## OH-terminated amorphous TiO2 (4.1 OH nm⁻²), reaction O-H* + Ru(EtCp)2 → O-Ru(EtCp)* + EtCpH (Ru(EtCp)2 = bis(ethylcyclopentadienyl)ruthenium) at a full inhibitor layer of aniline (bound by aniline + OH* → C6H6N* + H2O; 2.7 per nm²), less one molecule per cell,, 1.46 nm² periodic slab, gas held at 10 Pa
transition-state theory on r2SCAN+rVV10 results
remark: not checked against measurements; an unconfirmed saddle; one patch of a glass that a learned potential made; with estimated vibrations
Arrhenius activation energy for reaction from the adsorbed state (250 °C): 1.96 eV
log₁₀ of the Arrhenius prefactor for the surface reaction starting from the adsorbed state, in s⁻¹, at 250 °C: 14.1
log10(k/s⁻¹) from the adsorbed state at 250 °C: -4.8
log10 of the back-reaction rate constant in s⁻¹ at 250 °C: 2.5
log10 of the probability of reaction per gas-surface collision at 250 °C: -13.2

## clean Ir(111) surface, surface Ir atom (bonded to 9 Ir, and to Mo of the adsorbate; 0.1 Å above the adsorbate-free surface's top heavy atom) beside intact adsorbed MoO2Cl2, θ = 0.98 nm⁻²
PBEsol ΔSCF on r2SCAN+rVV10 geometries results
remark: its lab check passed, but had no case like this; partly dissociated, with a bond stretched by over 18%; at best metastable, as a reacted form is lower
BE(Ir 4f7/2) relative to the Fermi edge with single-line experimental calibration: 60.52 eV
ΔBE(Ir 4f7/2) vs. the substrate peak: -0.29 eV

## amorphous SiO2 surface with a coverage of 4.1 OH/nm², etch step (*O)3SiF + CH3F(g) → (*O)2SiF2 + *OCH3 (CH3F breaking the Si-O back bond), Si site with initial bond lengths Si-F 1.58 Å and Si-O 1.60, 1.61, 1.63 Å, breaking the 1.63 Å bond, 1.45 nm² cell
r2SCAN+rVV10 results
remark: one patch of a glass that a learned potential made; one site of one small amorphous model; the reference surface relaxed to a lower form; the surface is metastable, as it has a lower form
Si-F distance at the transition state (a bond that the reaction forms): 1.77 Å
O-C distance at the transition state (a bond that the reaction forms): 2.22 Å
fluorine–carbon separation in the transition state for the bond that breaks: 2.09 Å
silicon–oxygen separation in the transition state for the bond that breaks: 1.72 Å
lower bound for the imaginary wavenumber at the transition state: 474 cm⁻¹

## gas-phase negative ion formation via e⁻ + FeCl2(CO) → FeCl(CO) + Cl⁻
r2SCAN-D4//ωB97X-D3(BJ) results
remark: not checked against measurements
thermodynamic threshold energy at 0 K: -0.21 eV

## atomic H adsorbed on GaN(0001) where three quarters of the top Ga atoms bear OH and one quarter bear H2O, θ = 0.95 nm⁻²
r2SCAN+rVV10 results
remark: a self-trapped state could be lower; the gap nearly closes, so it's sensitive to the cell and method; distant slab atoms move, so it may depend on the cell's size; the slab has an unscreened polarization field; the surface is metastable, as it has a lower form
closest bonding distance of adsorbate H to surface O: 1.02 Å

## alpha-Al2O3 (space group R-3c), In on Al's site, charge -1, spin 1/2, about C3 symmetry
hybrid DFT (HSE06) results
remark: this charge is never the stable one
total net spin on aluminum atoms: 0.04 electrons
total net spin on indium atoms: 0.40 electrons
total net spin on oxygen atoms: 0.55 electrons

## 3C-SiC, point defect Au_i, defect charge +1, concentration 1e20 cm⁻³, carrier-phonon scattering not included
HSE06 (partly with r2SCAN force constants) + T-matrix and Boltzmann transport results
remark: the same calculation in r2SCAN missed its lab check on dopants that give free carriers; the defect's scattering is probably a little low; from a small supercell, whose images affect the defect strongly
average inverse relaxation time for phonon-defect scattering at 2 THz: 74 ns⁻¹
average inverse relaxation time for phonon-defect scattering at 3 THz: 570 ns⁻¹
average inverse relaxation time for phonon-defect scattering at 4 THz: 96 ns⁻¹
average inverse relaxation time for phonon-defect scattering at 6 THz: 49 ns⁻¹
average inverse relaxation time for phonon-defect scattering at 8 THz: 150 ns⁻¹
average inverse relaxation time for phonon-defect scattering at 12 THz: 210 ns⁻¹

## otherwise Cl-covered Si(001)-2×1, reaction SiH2Br2(g) → SiH2Br* + Br* (dissociative adsorption) at the two atoms of one dimer (bare Si and bare Si), 2.36 nm² cell
HSE06-D3(BJ)//r2SCAN+rVV10 with a ωB97M-V cluster correction results
remark: r2SCAN+rVV10 missed its lab check on barriers
forward barrier from the adsorbed state: 0.19 eV
saddle-point energy relative to the reactant asymptote: -0.73 eV
reverse activation barrier Ea,r: 1.78 eV

## KGa (space group Pnma), r2SCAN-relaxed structure, b < c < a
hybrid DFT (HSE06) results
remark: this method found a gap on its coarse mesh, which may be false
mean Fermi velocity vF: 5.92 ×10⁵ m/s

## P2/Mo(321) adsorption system
rev-vdW-DF2 results
remark: some starts fell apart, so it may be short-lived
shortest interfacial P–Mo bond, adsorbate P to surface Mo: 2.44 Å
phosphorus–phosphorus bond length in the adsorbate: 2.22 Å

## a-In–Ga–Zn–O with cation ratio In:Ga:Zn = 2:2:1, O atom (of a hydroxyl; neighbours Zn at 1.99 Å (which has 4 O), In at 2.26 Å (6 O), In at 2.47 Å (4 O); H at 0.969 Å; 0.97 Å from the defect) at interstitial H (charge -1; as a hydroxyl; nearest metals Zn at 2.2 Å, In at 2.5 Å, In at 2.6 Å, Ga at 2.7 Å and Zn at 2.7 Å)
r2SCAN ΔSCF results
remark: a learned potential made the glass; metals trap two of the electrons, and in HSE06 such forms are almost never as stable as charge +1; includes a lasting rearrangement of the glass; without the cell's charged background, about 0.2 eV higher per unit of positive charge
O 1s core-level shift (CLS) from the mean O binding energy in the pristine film: 1.72 eV

## rutile TiO2 with 1 O replaced by N and 1 by F in a supercell of 16 formula units, lowest arrangement found, stress-free, space group Fmm2, the ideal rutile cell's axes a ≤ b
DFT-PBEsol results
remark: the same calculation in PBEsol on the r2SCAN+rVV10 structure missed its lab check
ε∞,aa: 7.15
clamped-ion permittivity along the b axis: 7.15
optical-frequency dielectric constant for E ∥ c: 8.57

## gas-phase ligand exchange between SiF4 and Si2H6 to form SiHF3 and SiH3SiH2F
r2SCAN-D4//ωB97X-D3(BJ) results
remark: not checked against measurements
ΔH of reaction at 298 K: 31.0 kJ mol⁻¹

## amorphous HfO2 with 6.7 OH per nm², reaction [C2F3O2]* + Hf(NMe2)4 → NMe2* + [C2F3O2]Hf(NMe2)3* (Hf(NMe2)4 = tetrakis(dimethylamido)hafnium) at a full inhibitor layer of CF3COOH (bound by CF3COOH + OH* → C2O2F3* + H2O; 4.2 per nm²), less one molecule per cell,, 1.19 nm² cell, gas at 10 Pa
transition-state theory on optB88-vdW//r2SCAN+rVV10 results
remark: not checked against measurements; from a constrained structure, not a true saddle; one patch of a glass that a learned potential made; the constraint may raise the top; with estimated vibrations
log10(k/s⁻¹) from the adsorbed state at 250 °C: 1.4

## reaction Rh(C2H4)2(Cp)* → Rh(C2H4)(Cp)* + C2H4* on Rh(111) precovered with 3.8 NH per nm², cell cross-section 1.57 nm^2
harmonic transition-state theory on rev-vdW-DF2 results
remark: this method missed its lab check on clean surfaces' barriers; any barrier to entering the layer is left out; only an estimate, as no saddle converged; may be too fast, as any rise to the separated fragments isn't counted
log10(sr) at 300 °C, with sr the reactive sticking coefficient without blocking by the layer: -4.0

## methylated silica glass (SiCOH) with three Si atoms per methyl group (simulation cell Si30C10O55H30), one Cl2 molecule, lowest-energy solute site in one amorphous cell, centred 2.51 Å from the nearest atom of the solute-free host, minimum solute–host separation r(Cl–H) = 2.92 Å
rev-vdW-DF2 on r2SCAN+rVV10 geometries results
remark: not checked against measurements; the glass is a bond-switching model
E(host + dissolved gas) − E(host) − E(free gas): -0.51 eV